{"compound": "tetragonal TiTaN2", "space_group": "I4_1/amd, tetragonal", "system": "antimony–vacancy pair moving on the nitrogen sublattice, an ordered alloy", "method": "PBEsol on r²SCAN geometries", "remark": "the same calculation in r2SCAN missed its lab check", "diffusion activation energy at constant vacancy concentration [eV]": 1.60}
{"compound": "RuTi", "space_group": "Pm-3m", "system": "Re migration by the vacancy mechanism, on Ru's site, paired with a vacancy of Ru", "method": "optB86b-vdW on r²SCAN geometries", "remark": "the same calculation in r2SCAN missed its lab check", "diffusion activation energy at constant vacancy concentration [eV]": 4.39}
{"compound": "orthorhombic zirconium disilicide (ZrSi2)", "space_group": "Cmcm, orthorhombic", "system": "vacancy-mediated migration of platinum, on Si's site, paired with a vacancy of Si, axes c < a < b", "method": "PBEsol on r²SCAN geometries", "remark": "the same calculation in r2SCAN missed its lab check", "diffusion activation energy at constant vacancy concentration [eV]": 2.07}
{"compound": "hexagonal vanadium nitride (VN)", "space_group": "P-6m2, hexagonal", "system": "vacancy-mediated migration of tantalum, on V's site, paired with a vacancy of V", "method": "PBEsol on r²SCAN geometries", "remark": "the same calculation in r2SCAN missed its lab check", "diffusion activation energy at constant vacancy concentration [eV]": 2.61}
{"compound": "cubic ruthenium monosilicide (RuSi)", "space_group": "Pm-3m, cubic", "system": "vacancy-mediated migration of cadmium, on Si's site, paired with a vacancy of Si", "method": "PBEsol on r²SCAN geometries", "remark": "the same calculation in r2SCAN missed its lab check; may not be converged with the cell's size", "diffusion activation energy at constant vacancy concentration [eV]": 2.37}
{"compound": "tetragonal iridium oxide (IrO2)", "space_group": "P4_2/mnm, tetragonal", "system": "vacancy-mediated migration of rhodium, on Ir's site, paired with a vacancy of Ir", "method": "r2SCAN", "remark": "this method missed its lab check", "diffusion activation energy at constant vacancy concentration [eV]": 4.58}
{"compound": "orthorhombic molybdenum mononitride (MoN)", "space_group": "Pnma, orthorhombic", "system": "vacancy-mediated migration of lanthanum, on Mo's site, paired with a vacancy of Mo, axes b < c < a", "method": "optB86b-vdW on r²SCAN geometries", "remark": "the same calculation in r2SCAN missed its lab check; the perfect host can distort, which makes this less sure; a structure wasn't relaxed in its final electronic state", "diffusion activation energy at constant vacancy concentration [eV]": 2.02}
{"compound": "trigonal ditantalum nitride (Ta2N)", "space_group": "P-31m, trigonal", "system": "vacancy-mediated migration of chromium, on Ta's site, paired with a vacancy of Ta", "method": "optB86b-vdW on r²SCAN geometries", "remark": "the same calculation in r2SCAN missed its lab check", "diffusion activation energy at constant vacancy concentration [eV]": 2.62}
{"compound": "cubic purple plague (AuAl2)", "space_group": "Fm-3m, cubic", "system": "vacancy-mediated migration of niobium, on Al's site, paired with a vacancy of Al", "method": "PBEsol on r²SCAN geometries", "remark": "the same calculation in r2SCAN missed its lab check", "diffusion activation energy at constant vacancy concentration [eV]": 0.94}
{"compound": "PtAl2", "space_group": "Fm-3m", "system": "Sc migration by the vacancy mechanism, on Al's site, paired with a vacancy of Al", "method": "PBEsol on r²SCAN geometries", "remark": "the same calculation in r2SCAN missed its lab check", "diffusion activation energy at constant vacancy concentration [eV]": 0.75}
{"compound": "TaN", "space_group": "P-6m2", "system": "Pt migration by the vacancy mechanism, on N's site, paired with a vacancy of N", "method": "r2SCAN", "remark": "this method missed its lab check; an upper bound", "diffusion activation energy at constant vacancy concentration [eV]": 3.35}
{"compound": "hexagonal niobium disilicide (NbSi2)", "space_group": "P6_222, hexagonal", "system": "vacancy-mediated migration of ruthenium, on Nb's site, paired with a vacancy of Nb", "method": "r2SCAN", "remark": "this method missed its lab check; an upper bound", "diffusion activation energy at constant vacancy concentration [eV]": 4.79}
{"compound": "hexagonal titanium silicon carbide (Ti3SiC2)", "space_group": "P6_3/mmc, hexagonal", "system": "vacancy-mediated migration of indium, on Si's site, paired with a vacancy of Si", "method": "RPBE on r²SCAN geometries", "remark": "the same calculation in r2SCAN missed its lab check", "diffusion activation energy at constant vacancy concentration [eV]": 0.90}
{"compound": "cubic ScAl", "space_group": "Pm-3m, cubic", "system": "vacancy-mediated migration of magnesium, on Sc's site, paired with a vacancy of Sc", "method": "RPBE on r²SCAN geometries", "remark": "the same calculation in r2SCAN missed its lab check; the whole cell distorts, so it may depend on the cell's size; an upper bound", "diffusion activation energy at constant vacancy concentration [eV]": 1.35}
{"compound": "cubic hafnium carbide (HfC)", "space_group": "Fm-3m, cubic", "system": "vacancy-mediated migration of rhenium, on Hf's site, paired with a vacancy of Hf", "method": "RPBE on r²SCAN geometries", "remark": "the same calculation in r2SCAN missed its lab check; a lower path may be missing", "diffusion activation energy at constant vacancy concentration [eV]": 4.05}
{"compound": "orthorhombic iridium monosilicide (IrSi)", "space_group": "Pnma, orthorhombic", "system": "vacancy-mediated migration of tungsten, on Ir's site, paired with a vacancy of Ir, axes b < a < c", "method": "optB86b-vdW on r²SCAN geometries", "remark": "the same calculation in r2SCAN missed its lab check; a lower path may be missing", "diffusion activation energy at constant vacancy concentration [eV]": 3.02}